First-principles data

formula  symmetry  system  method  volume per atom [A^3/atom]
CdSnS2  C2/m  +1.2% biaxial strain in the (001) plane  PBEsol  22